Relaxed structures from a DFT study of O on S's site at the perfect screw dislocation in ZnS (F-43m)

They can include metastable forms and reference structures, such as a clean host or a free molecule. Learned potentials proposed many of the starting structures, and made any amorphous part.

The defect in the dipole's cell (OS287Zn288, charge +2), relaxed in r2SCAN:
576
Lattice="20.1315 -18.6379 1.9058 19.5898 18.6379 -1.9058 0 0 15.2456" pbc="T T T"
Zn 13.945 9.687 -0.696
Zn 27.18 9.753 -0.728
S 13.936 12.013 -0.656
Zn 24.97 6.642 -0.621
S 18.364 8.901 -0.555
S 24.977 8.972 -0.588
S 22.775 5.845 -0.524
Zn 18.358 6.571 -0.532
Zn 20.557 9.702 -0.514
Zn 16.134 12.762 -0.472
S 20.552 12.032 -0.409
Zn 22.742 12.834 -0.432
S 16.03 15.073 -0.182
S 22.696 15.163 -0.209
Zn 18.214 15.883 -0.124
S 1.875 -0.384 0.175
Zn 37.221 0.336 0.228
Zn 4.055 0.431 0.222
S 35.058 -0.498 0.278
S 29.545 -3.386 0.358
Zn 11.915 -2.743 0.401
S 8.468 -0.344 0.412
S 4.032 2.756 0.45
Zn 31.571 -2.218 0.511
Zn 6.222 3.551 0.62
Zn 29.68 -5.73 0.718
Zn 32.765 3.424 0.688
S 6.237 5.883 0.664
S 32.718 5.763 0.815
Zn 8.445 6.646 0.875
Zn 10.665 9.812 0.912
S 30.508 2.751 1.003
Zn 9.794 -5.761 1.135
S 10.654 2.687 1.062
S 12.85 5.791 1.107
Zn 28.285 6.629 1.053
Zn 10.631 0.359 1.158
S 15.06 8.887 1.207
S 28.286 8.961 1.15
S 7.59 -6.549 1.316
Zn 12.86 3.454 1.263
Zn 26.066 3.545 1.338
S 26.081 5.869 1.273
Zn 15.054 6.558 1.267
Zn 17.257 9.669 1.347
Zn 23.866 9.738 1.331
S 9.807 -3.427 1.364
S 17.283 2.677 1.44
S 19.472 5.806 1.38
Zn 21.666 6.608 1.382
S 21.671 8.94 1.385
S 17.254 11.995 1.433
Zn 30.351 0.567 1.524
S 23.884 2.742 1.485
Zn 19.475 3.476 1.496
S 23.863 12.071 1.451
Zn 19.439 12.794 1.509
Zn 5.288 -2.658 1.635
S 15.126 -0.46 1.567
S 21.735 -0.392 1.743
S 28.263 -0.336 1.657
Zn 17.311 0.347 1.656
Zn 23.913 0.417 1.701
S 19.393 15.12 1.73
Zn 21.573 15.932 1.723
S 19.667 -3.515 2.057
Zn 15.252 -2.766 2.074
Zn 21.853 -2.713 2.074
S 5.167 -0.353 2.107
S 38.283 -0.436 2.137
Zn 0.746 0.377 2.103
S 26.317 -3.443 2.207
Zn 33.893 0.21 2.222
Zn 19.749 -15.163 2.329
S 24.142 -6.567 2.347
Zn 19.709 -5.845 2.288
S 13.082 -3.557 2.312
Zn 28.519 -2.642 2.272
S 31.843 -0.861 2.343
Zn 7.336 0.458 2.319
S 17.559 -15.973 2.382
S 19.745 -12.83 2.438
Zn 21.94 -12.03 2.445
S 21.946 -9.695 2.426
S 17.519 -6.643 2.352
Zn 26.344 -5.782 2.444
Zn 36.019 3.408 2.41
Zn 17.525 -8.977 2.456
Zn 24.145 -8.902 2.485
S 33.827 2.572 2.55
S 7.335 2.776 2.535
Zn 15.331 -12.098 2.551
S 15.329 -9.764 2.594
Zn 13.105 -5.874 2.561
S 28.593 -9.649 2.662
S 30.829 -6.474 2.668
Zn 31.615 6.588 2.743
S 9.544 5.832 2.808
S 11.744 8.944 2.846
Zn 10.904 -8.918 2.879
Zn 9.537 3.495 2.921
Zn 29.331 3.582 2.906
S 10.903 -6.582 2.995
S 29.386 5.886 2.958
Zn 11.745 6.607 2.978
Zn 33.037 -5.593 3.104
Zn 13.949 9.696 3.085
Zn 27.18 9.756 3.081
S 13.96 12.013 3.101
S 11.804 -0.518 3.214
S 13.967 2.653 3.199
S 16.165 5.776 3.187
Zn 24.971 6.643 3.19
S 24.978 8.974 3.223
Zn 6.472 -5.778 3.25
S 27.164 2.788 3.256
Zn 16.164 3.443 3.324
S 22.777 5.844 3.287
Zn 18.361 6.568 3.278
S 18.369 8.899 3.255
Zn 20.561 9.699 3.297
Zn 8.59 -2.615 3.422
Zn 13.978 0.311 3.423
S 20.589 2.711 3.416
Zn 22.777 3.515 3.388
S 20.559 12.03 3.4
Zn 16.146 12.76 3.351
Zn 22.749 12.833 3.377
S 6.422 -3.441 3.491
Zn 27.108 0.479 3.505
O 33.204 -3.737 3.569
S 18.436 -0.423 3.592
S 24.976 -0.373 3.648
Zn 20.62 0.383 3.626
S 16.126 15.078 3.587
S 22.703 15.163 3.597
Zn 34.929 -2.911 3.664
Zn 18.287 15.89 3.658
Zn 18.549 -2.742 3.939
S 16.37 -3.546 3.998
S 22.979 -3.482 4.007
S 1.877 -0.388 3.979
Zn 4.055 0.427 4.029
Zn 25.173 -2.687 4.07
Zn 37.101 0.287 4.072
S 20.856 -15.931 4.223
S 20.824 -6.609 4.204
Zn 23.019 -5.813 4.234
Zn 11.916 -2.742 4.211
S 34.916 -0.544 4.167
S 8.47 -0.344 4.22
Zn 23.046 -15.123 4.264
Zn 20.83 -8.943 4.325
Zn 16.408 -5.872 4.253
S 29.745 -3.411 4.274
S 4.028 2.752 4.259
S 16.432 -12.888 4.439
S 23.052 -12.79 4.352
Zn 18.627 -12.081 4.352
S 18.635 -9.744 4.359
S 25.261 -9.664 4.405
S 27.466 -6.549 4.382
Zn 6.218 3.541 4.43
Zn 25.249 -11.998 4.461
Zn 14.222 -8.981 4.511
Zn 27.468 -8.89 4.541
S 14.219 -6.652 4.455
Zn 29.665 -5.765 4.532
Zn 32.756 3.44 4.485
S 6.226 5.871 4.474
S 32.714 5.779 4.619
Zn 8.434 6.62 4.687
Zn 10.641 9.734 4.727
S 12.013 -9.716 4.755
S 30.481 2.814 4.772
Zn 9.795 -5.758 4.945
Zn 31.991 -3.098 4.87
S 10.654 2.687 4.87
S 12.849 5.79 4.911
Zn 28.271 6.661 4.891
Zn 10.632 0.359 4.967
S 15.06 8.885 5
S 28.283 8.986 4.97
S 7.591 -6.546 5.126
Zn 12.861 3.453 5.071
S 26.075 5.883 5.094
Zn 15.053 6.556 5.072
Zn 23.868 9.739 5.145
S 9.807 -3.424 5.175
Zn 26.058 3.561 5.177
S 19.474 5.806 5.192
Zn 21.668 6.608 5.195
S 21.673 8.94 5.198
Zn 17.258 9.659 5.156
S 17.269 11.986 5.245
Zn 30.193 0.649 5.271
S 17.284 2.677 5.252
S 23.879 2.748 5.305
Zn 19.476 3.476 5.309
S 23.864 12.072 5.265
Zn 19.451 12.793 5.318
Zn 5.295 -2.66 5.444
S 15.126 -0.459 5.378
S 28.184 -0.369 5.43
Zn 17.311 0.348 5.468
Zn 23.892 0.425 5.538
S 19.416 15.12 5.538
Zn 21.592 15.934 5.533
S 21.72 -0.392 5.561
S 19.663 -3.516 5.866
Zn 15.252 -2.765 5.884
Zn 21.849 -2.713 5.881
S 5.171 -0.355 5.914
S 38.296 -0.431 5.93
Zn 0.755 0.384 5.902
S 26.335 -3.448 6.008
Zn 19.729 -15.182 6.14
Zn 19.709 -5.844 6.097
S 13.082 -3.555 6.123
Zn 28.555 -2.663 6.103
Zn 33.788 0.319 6.12
Zn 7.339 0.454 6.128
S 17.538 -16.002 6.199
S 19.739 -12.843 6.249
S 21.945 -9.701 6.236
S 17.52 -6.641 6.162
S 24.143 -6.57 6.158
Zn 21.934 -12.037 6.255
Zn 17.527 -8.974 6.266
Zn 24.144 -8.906 6.295
Zn 26.344 -5.784 6.261
S 7.334 2.771 6.346
Zn 15.331 -12.091 6.358
S 15.331 -9.758 6.402
Zn 13.106 -5.871 6.372
S 33.831 2.66 6.365
S 28.569 -9.682 6.475
S 30.778 -6.568 6.49
S 31.63 -0.478 6.493
S 9.541 5.819 6.621
Zn 31.616 6.594 6.558
Zn 10.906 -8.909 6.692
Zn 9.537 3.484 6.733
S 11.743 8.917 6.663
S 10.904 -6.574 6.807
Zn 29.356 3.589 6.752
S 29.388 5.893 6.774
Zn 11.746 6.582 6.793
Zn 32.999 -5.842 6.895
Zn 13.953 9.655 6.89
Zn 27.179 9.762 6.907
S 13.965 11.981 6.902
S 32.946 -3.51 7.015
S 11.805 -0.518 7.025
S 13.967 2.653 7.01
S 16.162 5.776 6.996
Zn 24.968 6.651 7.013
S 24.977 8.98 7.041
Zn 6.474 -5.779 7.064
S 27.179 2.778 7.065
Zn 16.164 3.443 7.135
S 22.775 5.849 7.104
Zn 18.36 6.566 7.09
S 18.367 8.897 7.068
Zn 20.56 9.699 7.109
Zn 16.155 12.762 7.141
Zn 8.592 -2.616 7.235
Zn 13.978 0.311 7.235
S 20.586 2.713 7.231
Zn 22.774 3.52 7.208
S 20.558 12.031 7.217
Zn 22.749 12.834 7.192
S 6.423 -3.442 7.304
Zn 35.132 -2.772 7.387
S 18.431 -0.422 7.407
Zn 20.614 0.386 7.446
Zn 27.134 0.456 7.351
S 16.133 15.085 7.367
S 22.705 15.164 7.415
S 24.984 -0.369 7.465
Zn 18.305 15.894 7.459
Zn 18.545 -2.741 7.748
S 16.367 -3.545 7.809
S 22.976 -3.482 7.809
S 1.889 -0.385 7.779
Zn 4.065 0.429 7.836
Zn 25.171 -2.684 7.861
S 34.991 -0.47 7.944
Zn 37.172 0.339 7.864
S 20.857 -15.927 8.033
S 20.824 -6.607 8.014
Zn 23.018 -5.812 8.042
Zn 11.916 -2.741 8.024
S 8.47 -0.345 8.032
Zn 16.442 -15.2 8.123
Zn 23.047 -15.123 8.073
Zn 20.833 -8.941 8.135
Zn 16.409 -5.87 8.064
S 29.668 -3.433 8.118
S 4.03 2.752 8.069
S 16.438 -12.864 8.249
S 23.048 -12.791 8.163
Zn 18.634 -12.071 8.161
S 18.638 -9.736 8.169
S 25.254 -9.669 8.218
S 27.461 -6.559 8.197
Zn 6.219 3.538 8.241
Zn 25.246 -12.003 8.272
Zn 14.224 -8.978 8.322
S 14.22 -6.649 8.266
Zn 32.725 3.463 8.304
S 6.224 5.867 8.285
Zn 27.46 -8.897 8.354
Zn 29.669 -5.773 8.357
S 32.716 5.796 8.437
Zn 30.531 0.42 8.459
Zn 8.432 6.61 8.499
Zn 10.636 9.708 8.542
S 12.015 -9.71 8.566
S 30.504 2.742 8.567
S 10.654 2.683 8.683
S 12.85 5.782 8.728
Zn 28.281 6.647 8.72
Zn 9.795 -5.756 8.76
Zn 10.633 0.355 8.781
S 15.057 8.879 8.817
S 28.286 8.975 8.788
S 7.59 -6.541 8.944
Zn 31.793 -2.68 8.932
Zn 12.861 3.446 8.885
S 26.079 5.878 8.906
Zn 15.054 6.55 8.885
S 9.807 -3.423 8.99
Zn 26.071 3.553 8.98
S 19.47 5.808 9.007
Zn 21.664 6.61 9.011
S 21.668 8.942 9.014
Zn 17.254 9.663 8.966
Zn 23.864 9.741 8.962
S 17.281 2.68 9.066
S 23.886 2.748 9.117
Zn 19.474 3.477 9.125
S 17.254 11.993 9.052
S 23.86 12.074 9.082
Zn 19.442 12.795 9.131
S 15.125 -0.458 9.192
S 28.347 -0.33 9.19
Zn 5.298 -2.66 9.258
Zn 17.31 0.35 9.284
Zn 21.586 15.935 9.348
S 21.725 -0.39 9.375
Zn 23.899 0.424 9.355
S 19.406 15.123 9.354
S 19.658 -3.515 9.674
Zn 15.253 -2.765 9.698
Zn 21.842 -2.712 9.682
S 5.172 -0.354 9.725
S 38.33 -0.426 9.722
Zn 0.785 0.39 9.707
S 26.287 -3.45 9.816
Zn 19.709 -5.844 9.907
S 13.083 -3.555 9.936
Zn 28.465 -2.626 9.89
Zn 33.847 0.298 9.899
Zn 7.341 0.453 9.941
S 17.557 -15.966 10.007
Zn 19.747 -15.163 9.953
S 21.943 -9.697 10.048
S 17.519 -6.639 9.973
S 24.135 -6.571 9.969
S 19.744 -12.83 10.061
Zn 21.939 -12.031 10.067
Zn 17.528 -8.972 10.077
Zn 24.141 -8.906 10.108
Zn 26.337 -5.787 10.069
Zn 15.333 -12.085 10.172
S 15.332 -9.752 10.215
Zn 13.107 -5.872 10.185
S 31.682 -0.534 10.162
S 33.832 2.642 10.165
S 7.334 2.771 10.158
S 28.562 -9.693 10.286
S 30.773 -6.597 10.303
S 9.54 5.817 10.434
Zn 31.609 6.583 10.375
Zn 10.907 -8.913 10.507
Zn 9.537 3.482 10.546
Zn 29.396 3.498 10.526
S 11.74 8.911 10.48
S 10.905 -6.577 10.62
S 29.4 5.83 10.583
Zn 11.744 6.578 10.608
Zn 32.986 -5.906 10.7
Zn 13.952 9.645 10.712
Zn 27.181 9.754 10.721
S 13.953 11.968 10.727
S 33.011 -3.59 10.78
S 11.802 -0.518 10.839
S 13.965 2.653 10.825
S 16.158 5.782 10.815
Zn 24.971 6.644 10.824
Zn 6.471 -5.777 10.882
S 27.193 2.77 10.868
Zn 16.161 3.448 10.949
S 22.776 5.846 10.915
Zn 18.356 6.572 10.902
S 18.359 8.903 10.881
S 24.977 8.975 10.852
Zn 20.553 9.704 10.923
Zn 13.976 0.311 11.049
S 20.59 2.711 11.044
Zn 22.779 3.517 11.018
S 20.547 12.036 11.031
Zn 16.141 12.756 10.959
Zn 22.739 12.837 11.006
S 6.417 -3.441 11.123
Zn 8.587 -2.616 11.052
Zn 27.206 0.449 11.084
Zn 35.162 -2.779 11.197
S 18.438 -0.422 11.22
S 16.12 15.077 11.195
S 22.687 15.166 11.237
S 25.031 -0.36 11.259
Zn 20.622 0.384 11.263
Zn 18.293 15.891 11.281
S 16.37 -3.546 11.622
S 22.95 -3.483 11.618
Zn 18.55 -2.742 11.563
S 1.894 -0.384 11.594
Zn 4.069 0.43 11.649
Zn 25.129 -2.676 11.662
S 35.058 -0.479 11.709
Zn 37.224 0.348 11.656
S 20.866 -15.922 11.844
S 20.82 -6.607 11.826
Zn 11.915 -2.743 11.836
S 8.467 -0.345 11.848
Zn 16.439 -15.201 11.934
Zn 23.055 -15.119 11.886
Zn 20.83 -8.941 11.948
Zn 16.408 -5.872 11.877
Zn 23.013 -5.813 11.853
S 29.671 -3.443 11.88
S 4.033 2.754 11.882
S 23.05 -12.789 11.975
Zn 18.633 -12.07 11.974
S 18.636 -9.735 11.981
S 25.251 -9.67 12.029
S 27.452 -6.565 12.003
S 16.437 -12.865 12.061
Zn 25.247 -12.003 12.084
Zn 14.221 -8.983 12.135
S 14.219 -6.653 12.079
Zn 32.733 3.428 12.112
Zn 6.221 3.541 12.053
S 6.224 5.869 12.098
Zn 27.457 -8.902 12.165
Zn 29.653 -5.77 12.152
Zn 30.494 0.324 12.248
S 32.714 5.766 12.249
Zn 8.432 6.613 12.311
S 12.013 -9.72 12.382
S 30.523 2.652 12.372
Zn 10.628 9.713 12.354
S 10.653 2.685 12.498
S 12.848 5.789 12.546
Zn 28.294 6.616 12.516
Zn 9.795 -5.761 12.572
Zn 31.894 -2.808 12.641
Zn 10.63 0.357 12.594
S 15.048 8.895 12.65
S 28.29 8.951 12.595
Zn 12.86 3.452 12.699
S 26.085 5.866 12.715
Zn 15.05 6.563 12.705
S 7.591 -6.548 12.756
S 9.807 -3.426 12.801
Zn 26.08 3.539 12.779
S 19.469 5.809 12.816
Zn 21.663 6.61 12.819
S 21.668 8.942 12.821
Zn 17.249 9.666 12.783
Zn 23.863 9.74 12.769
S 17.281 2.679 12.876
S 23.894 2.742 12.926
Zn 19.473 3.479 12.932
S 17.246 11.995 12.869
S 23.86 12.073 12.889
Zn 19.432 12.8 12.948
S 15.124 -0.46 13.003
S 28.338 -0.354 12.99
Zn 5.283 -2.659 13.076
Zn 17.308 0.348 13.093
S 21.75 -0.389 13.186
Zn 23.935 0.416 13.155
S 19.367 15.125 13.192
Zn 21.554 15.934 13.172
S 19.665 -3.514 13.491
Zn 15.253 -2.767 13.509
Zn 21.851 -2.711 13.508
S 5.165 -0.352 13.544
S 38.335 -0.427 13.538
Zn 0.788 0.39 13.523
S 26.241 -3.463 13.601
Zn 28.41 -2.652 13.619
Zn 19.708 -5.844 13.721
S 13.082 -3.558 13.748
Zn 33.923 0.249 13.659
S 17.563 -15.964 13.816
Zn 19.753 -15.159 13.764
S 17.518 -6.641 13.786
S 24.13 -6.575 13.781
S 31.823 -0.731 13.76
Zn 7.335 0.456 13.756
S 19.746 -12.827 13.873
Zn 21.941 -12.03 13.88
S 21.943 -9.697 13.861
Zn 17.524 -8.975 13.89
Zn 24.141 -8.908 13.921
Zn 26.332 -5.793 13.877
Zn 15.327 -12.096 13.985
S 15.328 -9.762 14.028
Zn 13.105 -5.876 13.997
S 33.829 2.599 13.977
S 7.334 2.775 13.972
S 28.558 -9.69 14.098
S 30.755 -6.593 14.109
S 9.543 5.828 14.247
Zn 31.611 6.568 14.182
Zn 10.905 -8.921 14.319
Zn 29.395 3.455 14.308
S 11.741 8.936 14.294
S 10.904 -6.584 14.431
Zn 9.537 3.491 14.359
S 29.406 5.797 14.387
Zn 11.744 6.599 14.423
Zn 32.97 -5.949 14.545
S 32.994 -3.648 14.632
S 13.966 2.653 14.636
S 16.161 5.779 14.624
Zn 6.47 -5.778 14.689
S 11.803 -0.518 14.65
S 27.196 2.758 14.681
S 20.588 2.711 14.85
Zn 16.162 3.446 14.759
Zn 22.776 3.516 14.82
S 6.419 -3.441 14.93
Zn 8.588 -2.616 14.86
Zn 13.976 0.311 14.859
Zn 27.232 0.444 14.895
Zn 35.122 -2.808 15.033
S 18.438 -0.423 15.027
S 25.056 -0.367 15.078
Zn 20.622 0.383 15.061
S 16.37 -3.548 15.434
S 22.977 -3.479 15.442
Zn 18.549 -2.743 15.375
Zn 25.172 -2.683 15.499
S 20.823 -6.606 15.639
S 20.869 -15.921 15.656
Zn 16.432 -15.216 15.747
Zn 23.057 -15.116 15.698
Zn 16.407 -5.874 15.689
Zn 23.017 -5.81 15.668
S 23.056 -12.785 15.788
Zn 18.629 -12.075 15.786
S 18.635 -9.739 15.793
S 25.262 -9.66 15.842
Zn 20.83 -8.94 15.76
S 27.469 -6.539 15.814
S 16.434 -12.877 15.873
Zn 25.253 -11.994 15.897
Zn 14.218 -8.989 15.947
S 14.218 -6.658 15.89
Zn 27.467 -8.879 15.98
S 12.011 -9.733 16.193
